Simulation summary

hydroxylated m-HfO2(-111) slab with 2.3 singly coordinated and 2.3 bridge-bonded OH groups per nm² of surface, surface O atom (bonded to Hf, and to Zr of the adsorbate; accepting an H bond from O; level with the adsorbate-free surface's top heavy atom) beside the adsorbed product of the step O-Zr(C5H5)(NMe2)2* + H2O → O-Zr(C5H5)(NMe2)(OH)* + HNMe2 (earlier: ZrCp(NMe2)3 binds at O-H and loses NMe2 as HNMe2), coverage 0.76 per nm² / r2SCAN+rVV10 (remark: the product may have lower forms) / d(O–Hf) 2.03 Å / surface–adsorbate O–Zr bond length 1.94 Å / H···A distance as acceptor A in O–H···A 1.83 Å